Simulation summary

Formula; System; Theory; Remark; Result
a free-standing (110) film of 5 cation layers cut from polar orthorhombic (Pmn21) HfO2; indexed on a 3.4 × 5.1 × 3.8 Å cell, at -3% biaxial strain, bare; r²SCAN+rVV10; not checked against measurements; "surface energy (mean of both faces, relative to the equally strained crystal) 1.5 J/m2; energy relative to the bulk monoclinic (P21/c) phase without strain 572.1 meV per cation; energy of the equally strained crystal that it was cut from relative to the bulk monoclinic (P21/c) phase without strain 172.6 meV per cation; magnitude of the difference between its faces' vacuum levels 0.00 eV"
the gas-phase dissociative ionization e⁻ + CoMe2 → CoMe⁺ + CH3 + 2 e⁻; -; ωB97M-V//ωB97X-D3(BJ); not checked against measurements; thermochemical threshold energy at 0 K 9.72 eV
methylated amorphous SiO₂ with 2.8 × 10¹⁴ Si-CH₃/cm² and 1.4 × 10¹⁴ OH/cm² (SiOCH model); "tris(acetylacetonato)iridium adsorbed on a full inhibitor layer of (dimethylamino)trimethylsilane (bound by SiMe3(NMe2) + H* → SiC3H9* + C2H7N; 0.7 per nm²), 1.45 nm² supercell, gas pressure 10 Pa"; transition-state theory on rev-vdW-DF2//r²SCAN+rVV10; "not checked against measurements; crowded by its periodic images; one patch of a glass that a learned potential made; the slab may have a lower form; with estimated vibrations"; log10 of the equilibrium fractional coverage by the intact molecule, ignoring reactions (250 °C) -7.4
an isolated pair of neutral P and Pd atoms; lowest electronic state found, relative to the separate atoms; scalar-relativistic MP2; not checked against measurements; interaction energy (2 Å apart) -2.106 eV
the Σ11 (554)/(-1-18)[1-10] asymmetric tilt grain boundary in bcc Mo; -; PBEsol; the same calculation in r2SCAN missed its lab check; grain boundary energy 2.106 J/m²
the reaction CH2C(C)O* → CH2* + CCO* on Ru(0001); -; r²SCAN+rVV10//rev-vdW-DF2; the same calculation in rev-vdW-DF2 missed its lab check; activation barrier from the adsorbed reactant 0.63 eV
Al(C₂H₅)Cl(a) → AlCl(a) + C₂H₅(a), θ-CuAl₂(001), Al termination; -; RPBE//rev-vdW-DF2; this method puts whole depositions too far uphill; reaction energy (each species adsorbed separately) 0.36 eV
β-Si₃N₄; Ti at an interstitial site (Tiᵢ), charge +2, spin 1, about S6 symmetry, nucleus: N with 3 Si at 1.70 to 1.73 Å, 4.47 Å from the atom with the most spin, mean of 6 alike; DD-PBE0 on HSE06 geometries; -; "isotropic ¹⁴N hyperfine coupling a 0.34 MHz; axial ¹⁴N hyperfine coupling b (A∥ = a + 2b) 0.11 MHz; quadrupole coupling eQVzz/h of ¹⁴N -2.40 MHz; net spin on the atom (in its Voronoi cell) 0.002 electrons"